DFT results

[DFT-PBEsol] BN (F-43m), Sb on B's site, charge +2 (remark: from a small supercell, whose images affect the defect strongly): distance between Sb and its 4 nearest N neighbours = 1.87 Å, longitudinal force constant Φ_L(Sb–N) for the 4 N atoms nearest to Sb = 32.7 eV/Å²
[DFT-PBEsol] wurtzite InN (P63mc), Sb on In's site, charge +2: distance between Sb and its 4 nearest N neighbours = 2.04 Å
[hybrid DFT (HSE06)] β-silicon nitride (P63/m), antimony incorporated on the silicon sublattice, charge state -1, Sb relaxed off-center, resembling an interstitial–vacancy pair (remark: its small supercell probably lowers the symmetry): closest Sb···N contact distance among N atoms adjacent to Sb or to its site before relaxation = 2.03 Å, Sb–N bond-stretching force constant (closest N atom among the neighbours of Sb and of its original site) = 13.0 eV/Å², interatomic distance from Sb to each of its 2nd to 3rd nearest N among the neighbours of Sb and of its original site = 2.05 Å, k_stretch(Sb–N) for the 2nd–3rd nearest N neighbouring Sb or its starting site = 12.0 eV/Å², d(Sb–N) for the 4th closest N atom among the neighbours of Sb and of its initial site = 3.50 Å, Sb–N bond-stretching force constant (4th closest N atom among the neighbours of Sb and of its original site) = -1.0 eV/Å²
[hybrid DFT (HSE06)] wurtzite gallium nitride, antimony incorporated on the gallium sublattice, q = +2: distance between Sb and its 3 nearest N neighbours = 1.98 Å, longitudinal force constant Φ_L(Sb–N) for the 3 N atoms nearest to Sb = 16.5 eV/Å², separation between antimony and its 4th closest neighboring nitrogen atom = 1.99 Å, bond-stretching force constant k between Sb and its 4th closest N atom = 15.4 eV/Å²